Calculated properties

We ran r2SCAN+rVV10 with independent particles and HSE06's gap, where absorption reaches 1 per μm on ordered Na0.5Li0.5BeAs (#129) (gap: HSE06, wavelength: 589, thickness: 500) and found that its E(α = 1 μm⁻¹) is 2.66 eV. When Rb4 S4 Si1 (#114) is calculated with PBE, the ρ_calc is 2.73 g/cm³, the E_compound − E_competing phases is -15 meV/atom and the cohesive energy is 3.32 eV atom⁻¹. We ran r2SCAN+D4 on C3H3S2I (#42) and found that its ρ_calc is 2.12 g/cm³ and its E_compound − E_competing phases is 179 meV/atom. We ran r2SCAN+rVV10 on Ag4 C16 Cs3 F7 (#6) and found that its ρ_calc is 4.42 g/cm³, its E_compound − E_competing phases is 65 meV/atom and its cohesive energy is 5.68 eV atom⁻¹. We ran r2SCAN on Cu2TiAl (Fm-3m) and found that its net magnetization is 0.00 Bohr magnetons per atom. We ran HSE06 on Ba1 S4 Tm2 (#62) (remark: 4f moments left out) and found that its net magnetization is 0.00 Bohr magnetons per atom. We ran r2SCAN on Ca3 Mn6 Ni1 O16 (#8) and found that its G is 57 GPa and its tensile modulus is 145 GPa. We ran r2SCAN on Hf3Ni4Sb4 (P-43m) and found that its atomic volume is 19.9 Å^3/atom.